crystal & system & method & remark & result \\
\hline
H on O's site in a stack of amorphous HfO2 between TiN(001) electrodes with 5.2 more O per nm² & distance to the outermost electrode plane 2.6 Å, interface 1, neighbours: 1 Hf, 1 Ti, sheet density 8.6×10¹³ cm⁻² & DFT (r2SCAN) & one site in one model; the defect moves or rebonds away from this site; not checked against measurements & formation energy with the electron reservoir at the electrode Fermi level and H2 and O2 molecules as the atomic reservoirs 3.39 eV \\
N_O in an MIM capacitor (orthorhombic Hf0.5Zr0.5O2 insulator, TiN(111) electrodes) & distance to the outermost electrode plane 1.4 Å, interface 2, neighbours: 2 Hf, 3 Ti, sheet density 6.3×10¹³ cm⁻² & DFT (PBEsol) & one site in one model; not checked against measurements & formation energy with the electron reservoir at the electrode Fermi level and N2 and O2 molecules as the atomic reservoirs 1.86 eV \\
V_N in an a-HfO2 stack with TaN(001) electrodes on both sides and 4.8 excess O/nm² & in the electrode, 4.4 Å from interface 1, coordinated by 6 Ta, 8.0×10¹³ cm⁻² & DFT (PBEsol) & one site in one model; not checked against measurements & defect formation energy at the electrode Fermi level, referenced to N2 molecules 1.19 eV \\
O interstitial in a stack of monoclinic HfO2(010) between two Mo(110) electrodes & within the electrode, d = 3.4 Å from interface 1, 9.4×10¹³ cm^-2 & DFT (PBEsol) & one site in one model; not checked against measurements & defect formation energy at the electrode Fermi level, referenced to O2 molecules -0.87 eV \\